Simulation summary

When Ru2RhNi2Ga5 (R-3m) (+1% uniaxial strain along [0001]) is calculated with rSCAN, the calculated bandgap energy is 0.00 eV.
When intermetallic Ba₂Pd₂Ag (C2/c, No. 15) is calculated with MACE-MPA-0 (machine-learned potential), the volume per atom is 27.8 Å^3/atom.
We ran LAK on LuMg₂SbO₆ (R3, No. 146) (remark: doubtful: the cell isn't fully relaxed) and found that its volume per atom is 11.6 Å^3/atom.
We ran HSE06 hybrid DFT on PdPbSe₂O₆ (C2/c, No. 15) and found that its calculated direct gap Eg,dir is 3.554 eV and its direction-averaged hole mass mh (harmonic mean) is 1.367 m0.
We ran r2SCAN meta-GGA on rhombohedral LaAlO3 (R-3c) (+3% shear strain between [0001] and [11-20]) and found that its strong-absorption edge at α = 10 × 10⁴ cm⁻¹ is 5.366 eV, its R(589 nm) is 12.79 %, its refractive index at 589 nm is 2.114, its Im(ñ) at 589 nm is 0.000, its refractive index at 193 nm is 2.418 and its Im(ñ) at 193 nm is 0.934. Experimentally, unstrained LaAlO3 (R-3c) has a refractive index of 2 (single crystal, at 611 nm).
When Pb₄MgSSe₄ (I4/m, No. 87) (at p = 3 GPa) is calculated with GLLB-SC, the me* is 0.23 m0.
When intermetallic PtCo₃Al₄ (Im3̄m, No. 229) is calculated with RPA@PBEsol (remark: doubtful: it includes the strain energy of another functional's geometry), the ΔEf is -0.58 eV atom⁻¹.
We ran HSE06 hybrid DFT on Sb2O3 (P63mc) and found that its me* is 0.43 m0.
We ran r2SCAN meta-GGA on intermetallic RhAgNiAl₅ (P3m1, No. 156) and found that its theoretical density is 5.564 g/cm3, its ⟨dNN⟩ is 2.489 Å, its lattice parameter a is 4.196 Å, its cell parameter along the c axis is 7.914 Å and its mean Ni-site bond distance (CN = 14) is 2.774 Å.
When MnPd11 (Immm) (-0.8% biaxial strain in the (001) plane) is calculated with DFT (PBEsol) (remark: not the ground state), the magnetization M is 0.41 μ_B/atom.
We ran optB88-vdW on ScIrCoGe (scandium iridium cobalt germanide) (F4̄3m, No. 216) (at p = 5 GPa) and found that its average DOS within approximately ±0.2 eV of the Fermi level is 0.328 states/eV per atom, its mean Fermi speed is 4.362 10⁵ m/s, its spin polarization ratio near the Fermi energy is 86.73 % and its maximum atom-resolved spin moment is 0.931 μ_B.
When PuAsTe (P4/nmm) is calculated with HSE06 hybrid DFT, the calculated bandgap energy is 0.00 eV.